## Gd3Mg2Au3Al (space group Amm2)
r2SCAN results
number of 3p electrons per aluminum atom in filled states: 2.6
occupied Al 3p band center relative to the Fermi level: -2.58 eV

## InAgEu (space group Imm2)
r2SCAN results
number of 5d electrons per europium atom in filled states: 1.6
occupied Eu 5d band center relative to the Fermi level: -2.36 eV
number of 4f electrons per europium atom in filled states: 6.9
occupied Eu 4f band center relative to the Fermi level: -0.34 eV
number of 4d electrons per silver atom in filled states: 9.8
occupied Ag 4d band center relative to the Fermi level: -4.91 eV

## LiFeBO3 (space group P1)
r2SCAN+U results
number of 3d electrons per iron atom in filled states: 6.2
iron 3d band centre (filled states only, valence band top at zero): -3.29 eV
number of 2p electrons per boron atom in filled states: 1.1
boron 2p band centre (filled states only, valence band top at zero): -5.98 eV
number of 2p electrons per oxygen atom in filled states: 5.1
oxygen 2p band centre (filled states only, valence band top at zero): -4.33 eV

## ordered Mg0.5Zn0.5Ni2 (space group F-43m)
r2SCAN results
number of 3d electrons per nickel atom in filled states: 9.0
occupied Ni 3d band center relative to the Fermi level: -1.94 eV
number of 3d electrons per zinc atom in filled states: 10
occupied Zn 3d band center relative to the Fermi level: -7.36 eV

## C11H12N4O8Zn2 (space group P-1)
r2SCAN+rVV10 results
number of 2p electrons per nitrogen atom in filled states: 3.5
nitrogen 2p band centre (filled states only, valence band top at zero): -5.24 eV
number of 1s electrons per hydrogen atom in filled states: 0.6
hydrogen 1s band centre (filled states only, valence band top at zero): -6.08 eV

## Cu3Ni2Sr (space group Cmcm)
r2SCAN results
number of 3d electrons per nickel atom in filled states: 9.0
occupied Ni 3d band center relative to the Fermi level: -1.51 eV
number of 3d electrons per copper atom in filled states: 9.8
occupied Cu 3d band center relative to the Fermi level: -2.95 eV

## CeSr3Na2O6 (space group C2/m)
r2SCAN results
number of 5d electrons per cerium atom in filled states: 1.5
cerium 5d band centre (filled states only, valence band top at zero): -1.64 eV
number of 4f electrons per cerium atom in filled states: 0.9
cerium 4f band centre (filled states only, valence band top at zero): -0.55 eV
number of 2p electrons per oxygen atom in filled states: 5.1
oxygen 2p band centre (filled states only, valence band top at zero): -0.89 eV

## Ga2InCl7 (space group Pna21)
r2SCAN+rVV10 results
number of 3p electrons per chlorine atom in filled states: 5.4
chlorine 3p band centre (filled states only, valence band top at zero): -2.51 eV